Simulation summary

| Crystal | Space group | System | Functional | Remark | Result |
|---|---|---|---|---|---|
| TaC (tantalum carbide) | P-6m2 | in the unit cell of TaN | optB88-vdW | - | average DOS within approximately ±0.2 eV of the Fermi level 0.744 states/eV per atom; average Fermi velocity 4.017 10⁵ m/s |
| K2NiF4-type Ba2ZrO4 | - | - | PBE | - | lowest zone-center optical phonon frequency (negative if imaginary) 78.15 cm-1; mean electronic dielectric constant ε∞ 4.486; isotropically averaged refractive index n(λ → ∞) 2.118; birefringence (ne − no) 0.028 |
| Co1 Ge1 Ni1 Si1 | Pm | -2.4% uniaxial strain parallel to [100] | PBEsol | - | average DOS within approximately ±0.2 eV of the Fermi level 0.312 states/eV per atom; E_strain 2.216 meV/atom; axial stress under uniaxial loading (tensile positive) -2.396 GPa |
| AlCu | R-3m | - | LDA | doubtful | average Fermi velocity 7.774 10⁵ m/s |
| RhCuAl4 | P4/mmm | at 2.5 GPa | TPSS | - | average DOS within approximately ±0.2 eV of the Fermi level 0.459 states/eV per atom |
| Ag3 Au2 Pd3 | P4mm | - | PET-MAD-S 1.6 (machine-learned potential) | - | elastic stiffness constant C44 52.08 GPa |
| Ga1 In1 N2 | P3m1 | +0.5% uniaxial strain parallel to [0001] | GFN1-xTB (tight binding) | - | E_strain 0.155 meV/atom; axial stress under uniaxial loading (tensile positive) 0.686 GPa |
| Al1 In2 N4 Sc1 | Cm | -2% uniaxial strain parallel to [100] | r2SCAN+rVV10 | - | cell volume per atom 13.7 Å³/atom |
| Hf1 Ru2 Y1 | P4/mmm | -1.2% equibiaxial strain in (001) | PW91 | - | average DOS within approximately ±0.2 eV of the Fermi level 0.404 states/eV per atom; average Fermi velocity 6.972 10⁵ m/s |
| Ca2 Hf1 O6 Sn1 | P4/mmm | in the unit cell of Sr2HfSnO6 | HSE06@PBE | - | computed direct gap Eg,dir 4.707 eV |
| beta-germanium nitride | - | -2.25% uniaxial strain parallel to [1-100] | SCAN | - | computed E_gap 2.68 eV |
| cubic SrSnO3 | Pm-3m | - | optB88-vdW | - | formation enthalpy -2.53 eV atom⁻¹ |